| Crystal | Symmetry | Case | Theory | Remark | Result |
|---|---|---|---|---|---|
| a-Si:H with 10 at.% H (H₁₂Si₁₀₈ model) | - | reaction Si-Si + HBr → Si-Br + H-Si of one molecule with one Si-Si bond, Si bonded to 4 Si is attacked and Si bonded to 4 Si leaves, its back bonds at 94°, 104° and 126° to the one 2.43 Å bond chosen for a low TS | transition-state theory on r²SCAN+rVV10 | not checked against measurements; a learned potential made the glass; may be several orders of magnitude too high; no tunnelling or back reaction | log10 of the rate constant in s⁻¹ (once the molecule is beside the bond, 25 °C) 7.5 |
| Si | Fd3̄m | Nb_Si at a 60-degree perfect dislocation, Burgers vector 1/2⟨110⟩, line along ⟨110⟩, glide plane (111), core structure: glide set, with a 5/7 ring and its core atoms paired along the line, one defect per 15.4 Å of line | HSE06 on r²SCAN geometries | not checked against measurements | most stable charge state (at the core, Fermi level at mid-gap) 1 e; most stable charge state (in the bulk, Fermi level at mid-gap) 0.00 e; transition level above the bulk valence band (+1/0, at the core) 0.59 eV; transition level above the bulk valence band (+1/0, in the bulk) 0.40 eV; transition level above the bulk valence band (0/-1, in the bulk) 0.66 eV |
| Mo(110) (clean) | - | band of the symmetric Mo-N stretch of N bonded to two C and two Mo (mixed with the motion of the slab's own bonds; one mode per cell) at the reacting site after the step SiMe3(NMe2) → SiMe3* + NMe2*, computational cell 1.1 nm² in area | DFT (PBEsol) | the product may have lower forms | mean length of the stretching bonds 2.196 Å |
| AlNb₃ | Pm3̄n | free-standing [110] nanowire (d = 0.92 nm), wire stoichiometry Al₇Nb₂₁, 28 atoms in the 1D unit cell | r2SCAN meta-GGA | - | share of the bulk's bonds lost in the ideal cut (bonds of up to 3.49 Å) 32 %; share of undercoordinated atoms in the ideal cut 82 % |
| hexagonal La₂O₃ | P3̄m1 | Pt_{La} | r²SCAN with HSE06 band edges | spin-orbit coupling matters here, and is left out; less sure for a partly filled d or f shell; r2SCAN misplaces the host's 4f levels; the carriers may be the host's own; a charge may not be stable; the host's gap may be too narrow | transition level above valence band (+5/+4) 0.55 eV; transition level below conduction band (+5/+4) 4.74 eV |
| one adsorbed Cl atom on an Rh(110) substrate | - | - | transition-state theory on RPBE with PBEsol's prefactor | the same calculation in r2SCAN+rVV10 missed its lab check on barriers | rate per path of hopping in the easiest direction (25 °C) 2.4e+07 s⁻¹; rate per path of hopping in the easiest direction (100 °C) 2.9e+08 s⁻¹; rate per path of hopping in the easiest direction (250 °C) 4.9e+09 s⁻¹; rate per path of hopping in the easiest direction (400 °C) 2.3e+10 s⁻¹ |
| originally adsorbate-free (111) facet of bixbyite Y₂O₃ after an uptake of 9.3 HCl per nm² | - | removal of one surface atom as YCl3(g), periodic surface cell, 1.94 nm² in area | rev-vdW-DF2//r²SCAN+rVV10 | not checked against measurements; a rebuilt layer, which a real surface needn't reach; an upper bound | removal energy (at the easiest site found, with any ligands taken from the surface) 2.88 eV |
| α-cristobalite SiO₂(101) surface with 4.9 single silanol groups per nm² | - | band of the O-H stretch of hydrogen-bonded OH bonded to Si (the higher in wavenumber of 2 such; one mode per cell) at the reacting site after the step Ge-O-H* + Hf(NMe2)4 → Ge-O-Hf(NMe2)3* + HNMe2 (earlier: GeCl4 binds at O-H and loses Cl as HCl, then H2O replaces the grafted group's Cl with OH, releasing HCl (three times)), computational cell 1.6 nm² in area | rev-vdW-DF2 | not checked against measurements; the product may have lower forms | infrared intensity (per cell, field normal to the surface) 210 km/mol |
| TeZn | F4̄3m | cleavage along the (100) plane, complementary Zn- and Te-terminated surfaces, initial interplanar distance 1.53 Å at the cleavage plane | r2SCAN meta-GGA | may depend on the slab's thickness | largest atomic magnetic moment (rigidly separated, far apart) 0.23 μB |
| aqueous scission of the Si-Si bond in SiH(OH)-Si by F⁻ together with NH₄⁺ on the edge of a 10-atom silicon cage terminated with H, a cluster model of Si (100) | - | extra explicit H2O: 3, etchant: 1 mol/L, preassociated, mechanism: associative | PBE0-D3(BJ)/SMD//B3LYP-D4 | this method missed its lab check | Gibbs energy of the reactant complex relative to the separated reactants (25 °C) 8.4 kJ/mol; Gibbs energy of the first transition state relative to the separated reactants (Si-F forms, 25 °C) 49.3 kJ/mol; Gibbs energy of the first intermediate relative to the separated reactants (adduct, 25 °C) 34.4 kJ/mol; Gibbs energy of the second transition state relative to the separated reactants (Si-Si breaks, 25 °C) 48.6 kJ/mol; Gibbs energy of the second intermediate relative to the separated reactants (with the bond broken and a new group on the center, 25 °C) 37.4 kJ/mol; Gibbs energy of the third transition state relative to the separated reactants (H transfer, 25 °C) 40.2 kJ/mol |
| Mn substituting for Si at the coincidence interface of B20 CoSi(001) with Ti-terminated TiN(111) | - | Γ = 1/1.15 atoms/nm², 6:15 interface supercell, twisted by 0°, TiN lattice strained 1.5% and -2.4% | DFT (PBEsol) | not checked against measurements; an idealized interface, with no sites tried inside the TiN; the interface was relaxed in a higher electronic state | segregation energy from a substitutional site in bulk CoSi (negative if bound) (most stable site) -0.55 eV |
| CF₂ adsorbate on As–S-paired GaAs(100)-(2×2) | - | molecularly adsorbed at 0.78 per nm² | r²SCAN+rVV10 | at best metastable, as a reacted form is lower in r2SCAN+rVV10; a bond of the surface opens | deformation energy of the surface 1.32 eV; deformation energy of the adsorbate 0.25 eV; interaction energy of the deformed adsorbate and surface -3.25 eV; nonlocal dispersion term of the adsorption energy -0.18 eV; zero-point energy change on adsorption 0.08 eV; highest harmonic wavenumber of the adsorbate 1021 cm-1 |
| 3C-CSi | - | Be_{Si}, 3C polytype, charge 0, spin 1, about C2v symmetry, nucleus: Si with 4 C at 1.87 to 1.90 Å, 1.87 Å from the atom with the most spin, mean of 4 alike | DD-PBE0 on HSE06 geometries | - | net spin on the atom (in its Voronoi cell) 0.005 electrons |
| amorphous In-Ga oxide (In:Ga = 1:2) | - | O atom (bonded to 2 In and 1 Ga; 3.81 Å from the defect) at interstitial H (charge +1; as a hydroxyl; nearest metals Ga at 2.5 Å, In at 2.6 Å, Ga at 2.7 Å, Ga at 2.8 Å and In at 3.2 Å) | r2SCAN meta-GGA | not checked against measurements; a learned potential made the glass; without the cell's charged background, about 0.2 eV higher per unit of positive charge; with the core hole its sign may differ | initial-state O 1s binding-energy shift (relative to its element's mean in the defect-free film) 0.19 eV; initial-state O 1s binding-energy shift (relative to the same atom without the defect) 0.14 eV |
| the reaction 5 MoCl5(g) + 37/4 SiH2Cl2(g) → Mo5Si3(s) + 25/4 SiCl4(g) + 37/2 HCl(g) | - | - | optB88-vdW//rev-vdW-DF2 | this method missed its lab check, putting depositions too far uphill | electronic reaction energy -3.02 eV; reaction free energy with each gas at 1 bar (200 °C) -8.46 eV; reaction free energy with each gas at 1 bar (300 °C) -9.52 eV; reaction free energy with each gas at 1 bar (400 °C) -10.59 eV |
| freestanding monolayer h-BN | - | one impact of a neutral 5 eV Cl atom, incident along the normal, on a line that passes 0.71 Å from B at the top and 0.73 Å from N at the top, slab at 0 K, at the moment of the greatest force on the projectile | r²SCAN+rVV10 on r²SCAN geometries | not checked against measurements; one trajectory, not a mean | potential energy (relative to the slab at rest and the projectile far away) 2.56 eV |
| alpha-Al₂O₃ | - | Ta_{Al}, charge 0, spin 1, about C3 symmetry, nucleus: Al with 6 O at 1.81 to 1.99 Å, 3.25 Å from the atom with the most spin, mean of 3 alike | r²SCAN on HSE06 geometries | - | quadrupole coupling eQVzz/h of ²⁷Al -3.44 MHz; net spin on the atom (in its Voronoi cell) 0.006 electrons |
| bare wurtzite ZnO(10-10) | - | ordered monolayer of the phosphonic acid C12H24F3O3P (R-PO(OH)2 → RPO3H* + H*, R = 12,12,12-trifluorododecyl, H* on a surface anion), 3.98 molecules per nm², 2 per cell | rev-vdW-DF2 | protons moved, so the layer isn't quite the equation's product | number of gauche bonds in the tails 0 per cell; mean number of bonds to the surface 2 per molecule; mean bond length from the molecule's O to the surface's Zn 2.04 Å |
| a single Nb adatom at a B step (with a triangular microfacet) of Cu(111) | - | - | transition-state theory on RPBE with r²SCAN+rVV10's prefactor | the same calculation in r2SCAN+rVV10 missed its lab check on barriers; the adatom is metastable, as it's lower once it enters or rearranges the surface; the saddle is unconfirmed; functionals disagree on its spin; only a scale, as the barrier is under 3 kT | rate per path of hopping on the terrace (25 °C) 2.9e+11 s⁻¹; rate per path of hopping on the terrace (100 °C) 3.9e+11 s⁻¹; rate per path of hopping on the terrace (250 °C) 5.6e+11 s⁻¹; rate per path of hopping on the terrace (400 °C) 6.7e+11 s⁻¹ |
| unmodified rhenium (0001) | - | ordered monolayer of the carboxylic acid C9H18O2 (R-COOH → RCOO* + ½ H2, R = octyl) | rev-vdW-DF2 | this kind of calculation missed its lab check | packing density with the lowest energy per molecule (out of 3.81, 4.36 and 5.08) 4.36 molecules/nm² |
| Si₂H₆ on the Co/Si-terminated (100) surface of CoSi at an initial CH₂CHCH₂ coverage of 3.4 nm⁻² | - | slab area 1.17 × 10⁻¹⁴ cm² per cell | optB88-vdW//rev-vdW-DF2 | the same calculation in rev-vdW-DF2 missed its lab check on clean surfaces; the layer rearranges into a higher form than its reference, and a lower one may exist; an adsorbed state may be short-lived; it may split as it lands | adsorption energy (negative if bound) -1.49 eV; change in adsorption energy from the clean surface (positive if weaker) 0.56 eV |
| bare (110) surface of NiAl | - | ordered monolayer of the carboxylic acid C5H10O2 (R-COOH → RCOO* + ½ H2, R = butyl), 3.46 molecules/nm², 2 per cell | rev-vdW-DF2 | this kind of calculation missed its lab check; such tilts were far too large | mean tilt of the tails from the surface normal 76 degrees |
| a-HfO₂-coated a-InGaZn₄O₇ | - | Zn atom (bonded to 4 O at 1.88 to 2.02 Å; 5.0 Å from the defect's centre; 6.9 Å into the amorphous InGaZn4O7 from the other interface) at N on O's site with added H (charge +6; 4.0 Å into the amorphous InGaZn4O7 from the interface) in a stack | HSE06 ΔSCF | atoms' shifts narrowly missed their lab check; one small model of the interface; includes a wider rearrangement of the stack; an unsure alignment; atoms move off their sites | core-level Zn 2p binding-energy shift (relative to the same atom without the defect) 0.11 eV |
| atomic I adsorbed on Ni-terminated δ-Ni₂Si(100) (axes b < a < c) precovered with 2.9 PF₃ per nm² | - | slab area 1.05 × 10⁻¹⁴ cm² per cell | r²SCAN+rVV10//rev-vdW-DF2 | the same calculation in rev-vdW-DF2 missed its lab check on clean surfaces | adsorption energy (negative if bound) -3.01 eV; change in adsorption energy from the clean surface (positive if weaker) 0.22 eV |